Computed values

At the r2SCAN level, Mo2C (R-3m) shows a volume-specific absorption cross-section σ_abs/V of a small sphere in H₂O (400–700 nm) of 11 μm²/μm³ and a volume-specific absorption cross-section σ_abs/V of a small sphere in H₂O (700–1350 nm) of 4.8 μm²/μm³.
According to r2SCAN, SrPtSnGe2 (I4mm, #107) has a volume-specific absorption cross-section σ_abs/V of a small sphere in H₂O (400–700 nm) of 16 μm²/μm³ and a volume-specific absorption cross-section σ_abs/V of a small sphere in H₂O (700–1350 nm) of 5.9 μm²/μm³.